Simulation summary

## surface reaction CHCC(O)CHCHCC_ads → CHCCCHCHCC_ads + O_ads on single-crystal Rh(100)
harmonic transition-state theory on optB88-vdW//rev-vdW-DF2 results
remark: the same calculation in rev-vdW-DF2 missed its lab check on barriers
log10(k1/s⁻¹), forward step, T = 200 °C: 1.0
log10(k1/s⁻¹), forward step, T = 300 °C: 3.1
log10(k1/s⁻¹), forward step, T = 400 °C: 4.6
log10 of the reverse rate coefficient in s⁻¹ per surface site at 300 °C, for unit coverages of the reacting species: 1.3

## N–O bond cleavage in adsorbed NO, leaving N* and O*, on Ni2Al3(10-11) with Al termination
harmonic transition-state theory on r²SCAN+rVV10//rev-vdW-DF2 results
remark: the same calculation in rev-vdW-DF2 missed its lab check on barriers
log10(k1/s⁻¹), forward step, T = 200 °C: 12.3
log10(k1/s⁻¹), forward step, T = 300 °C: 12.4
log10(k1/s⁻¹), forward step, T = 400 °C: 12.5
log10 of the reverse rate coefficient in s⁻¹ per surface site at 300 °C, for unit coverages of the reacting species: -20.5

## CHNH2* dissociation into NH2* and CH* on the Al/Ru-terminated RuAl(110) surface
harmonic transition-state theory on optB88-vdW//rev-vdW-DF2 results
remark: the same calculation in rev-vdW-DF2 missed its lab check on barriers
log10(k1/s⁻¹), forward step, T = 200 °C: 9.7
log10(k1/s⁻¹), forward step, T = 300 °C: 10.4
log10(k1/s⁻¹), forward step, T = 400 °C: 10.9
log10 of the reverse rate coefficient in s⁻¹ per surface site at 300 °C, for unit coverages of the reacting species: 3.9

## Si3H8* + F* -> SiH3SiH2SiH2* + HF* on Mo/Si-terminated tetragonal MoSi2 (110)
harmonic transition-state theory on optB88-vdW//rev-vdW-DF2 results
remark: the same calculation in rev-vdW-DF2 missed its lab check on barriers; an adsorbate has partly split
log10 of the forward reaction rate per site in s⁻¹ at unit coverages and 200 °C: 0.5
log10 of the forward reaction rate per site in s⁻¹ at unit coverages and 300 °C: 2.7
log10 of the forward reaction rate per site in s⁻¹ at unit coverages and 400 °C: 4.3